{"compound": "AgBi", "space_group": "Cmcm", "method": "LDA", "volume [Å³/atom]": 23.2}
{"compound": "Mo3Cr2", "space_group": "P4/mmm", "method": "SCAN", "remark": "doubtful: it includes the strain energy of another functional's geometry", "E_form [eV/atom]": 0.07}
{"compound": "Hg2Zn4S3Se3", "space_group": "P3m1", "method": "Stillinger-Weber (force field)", "remark": "without LO-TO splitting", "highest-frequency Γ mode without LO–TO splitting [cm-1]": 448}
{"compound": "FeNi5Al", "space_group": "P4/mmm", "method": "PBEsol", "remark": "not the ground state", "bulk modulus B [GPa]": 170}
{"compound": "HgGaSbTe", "space_group": "R3m", "method": "r2SCAN50", "computed VBM–CBM gap [eV]": 2.53}
{"compound": "A-type Y2O3", "space_group": "P-3m1", "method": "HSE06", "computed VBM–CBM gap [eV]": 5.77, "experiment": "Y2O3 (Ia-3): band gap = 5.5 eV"}
{"compound": "stannite-type Cu2ZnGeTe4", "method": "r²SCAN", "a-axis lattice constant [Å]": 6.027, "lattice constant c [Å]": 11.98, "ρ_calc [g/cm^3]": 5.919, "nearest-neighbor distance averaged over all atoms [Å]": 2.580, "experiment": "a = 5.954 Å (reported as stannite, Cu/Zn disorder likely, X-ray diffraction), density = 6.067 g/cm³ (stannite, 300 K, X-ray)"}
{"compound": "Cu5Fe", "space_group": "Cmmm", "method": "OFR2", "computed VBM–CBM gap [eV]": 0.00}
{"compound": "Mg3Co4Ga", "space_group": "P4/mmm", "system": "in the Mg3Rh4Ga lattice", "method": "PBEsol", "aggregate shear-wave velocity VS [km/s]": 2.823, "θD from the mean sound velocity [K]": 384.1}
{"compound": "CsYbF3", "space_group": "Pm-3m", "method": "HSE06+BSE", "binding energy of the lowest zero-momentum exciton [eV]": 1.077, "lowest dipole-allowed exciton energy [eV]": 8.396, "onset energy of strong light absorption (abs. coeff. 10/μm) [eV]": 8.159, "reflectance at 589 nm [%]": 5.772, "refractive index n (λ = 589 nm)": 1.633, "refractive index n (λ = 193 nm)": 1.856}
{"compound": "In2Zr2Se3S3", "space_group": "Pm", "method": "PBEsol", "volume [Å³/atom]": 23.1}
{"compound": "TaCo3", "space_group": "P63/mmc", "method": "RPA@r2SCAN", "relative total energy (R-3m phase taken as zero) [meV/atom]": -0.75}
{"compound": "Al3BN4", "space_group": "P-6m2", "method": "PBEsol", "computed VBM–CBM gap [eV]": 2.37}
{"compound": "YSc3In2N6", "space_group": "Amm2", "method": "r²SCAN", "effective mass of electrons [m0]": 0.42}
{"compound": "Sr2FeMoSe6", "space_group": "Fm-3m", "method": "LDA", "near-Fermi-level density of states (DOS, window half-width ≈ 0.2 eV) [states/eV per atom]": 0.942, "spin polarization near the Fermi level [%]": -1.14, "maximum site-projected spin moment [μ_B]": 2.634}
{"compound": "In4NAs2Sb", "space_group": "R3m", "system": "-3% uniaxial strain along [0001]", "method": "r²SCAN", "average Poisson strain [%]": 0.939}
{"compound": "AuBi", "space_group": "P63/mmc", "method": "r²SCAN", "computed VBM–CBM gap [eV]": 0.00}
{"compound": "VZnGa", "space_group": "P6_3/mmc", "system": "at 6 GPa", "method": "r²SCAN", "remark": "doubtful", "volume [Å³/atom]": 13.6}
{"compound": "Ni2AuAgSn4", "space_group": "P2/m", "method": "HSE06", "volume [Å³/atom]": 19.6}
{"compound": "ZrCu4Zn", "space_group": "F-43m", "method": "r2SCAN-L", "near-Fermi-level density of states (DOS, window half-width ≈ 0.2 eV) [states/eV per atom]": 0.284}
{"compound": "Mn2FeNi3", "space_group": "P4/mmm", "method": "r²SCAN", "magnetic moment per atom [μB/atom]": 1.86}
{"compound": "PtPd6Ag", "space_group": "P4/mmm", "method": "EAM (force field)", "remark": "without LO-TO splitting", "highest-frequency Γ mode without LO–TO splitting [cm-1]": 208}
{"compound": "antimony pentachloride", "space_group": "P2_1/c", "system": "at 2 GPa", "method": "rVV10", "frequency of the lowest Γ-point optical mode (negative values denote imaginary frequencies) [cm-1]": 31.09}
{"compound": "C2H6N4Se2", "space_group": "P2_1/c", "system": "+1.5% (001) biaxial strain", "method": "r2SCAN+D3(BJ)", "harmonic average of the effective mass of holes over crystal directions [m0]": 1.365}